| Crystal | Space group | Case | Functional | Remark | Result |
|---|---|---|---|---|---|
| triclinic MgCu₃Zn₉ | P-1 | neutral missing Zn atom (14-fold site), 26-atom cell | DFT-PBEsol | - | density of states within about 0.4 eV of the Fermi level 0.231 states/eV per atom |
| cubic La₆Sn₂NO | Fm-3m | - | vdW-DF | - | density of states within about 0.4 eV of the Fermi level 0.799 states/eV per atom |
| Ba4BiSe2 | I41/amd | Y substituting for Ba, 1 in 16 | DFT-r2SCAN | - | density of states within about 0.4 eV of the Fermi level 0.661 states/eV per atom |
| rhombohedral SrPdNiZn | R3m | neutral antisite Zn on the Pd sublattice, 32-atom cell | DFT-HSE06 | - | density of states within about 0.4 eV of the Fermi level 0.355 states/eV per atom |
| γ-Nb₅Si₃ | - | Pt substituting for Si, 8.33% Pt | r2SCAN+SOC | - | density of states within about 0.4 eV of the Fermi level 0.636 states/eV per atom |
| trigonal Zr₃Ti₂NbN₆ | P3m1 | - | DFT-HSE06 | - | density of states within about 0.4 eV of the Fermi level 0.310 states/eV per atom |
| tetragonal WPt₉In₂ | P4/mmm | Zn substituting for Pt (site 1 of 4), 2.78% Zn | r2SCAN-L | - | density of states within about 0.4 eV of the Fermi level 0.488 states/eV per atom |
| rhombohedral ordered ScTe₀.₅Se₀.₅ | R-3m | neutral Te self-interstitial, 28-atom cell | DFT (LDA) | - | density of states within about 0.4 eV of the Fermi level 0.612 states/eV per atom |
| trigonal Pt₂Al₃ | P-3m1 | Hf substituting for Al (6-fold site), 1 in 18 | r2SCAN+SOC | - | density of states within about 0.4 eV of the Fermi level 0.208 states/eV per atom |
| monoclinic ordered In₀.₂₅Ga₀.₅Al₀.₂₅As | C2/m | - | DFT-HSE06 | doubtful | density of states within about 0.4 eV of the Fermi level 0.295 states/eV per atom |
| tetragonal CoPd₅As | P4/mmm | neutral missing Co atom, 28-atom cell | EV93 | - | density of states within about 0.4 eV of the Fermi level 0.685 states/eV per atom; spin polarisation near the Fermi level -10.75 %; net spin moment of the cell 2.964 μB; largest spin moment on one atom 2.269 μB |
| TaSn₂Se₆ | - | freestanding sheet | DFT-HSE06 | - | density of states within about 0.4 eV of the Fermi level 0.167 states/eV per atom |
| trigonal ordered HfS₁.₂Te₀.₈ | P3m1 | P substituting for S (site 2 of 6), 1 in 18 | OFR2 | doubtful: the average over energy may be far from the value at the Fermi level itself, and can even change the other way | density of states within about 0.4 eV of the Fermi level 0.238 states/eV per atom |
| rhombohedral LaYBiTe | R3m | Se substituting for Te, 1 in 7 | DFT (LDA) | - | density of states within about 0.4 eV of the Fermi level 0.406 states/eV per atom |
| BaY3Ru | P63/mmc | - | DFT-PBEsol | - | density of states within about 0.4 eV of the Fermi level 0.948 states/eV per atom |
| Hf5TiN6 | R32 | - | r2SCAN+SOC | - | density of states within about 0.4 eV of the Fermi level 0.268 states/eV per atom |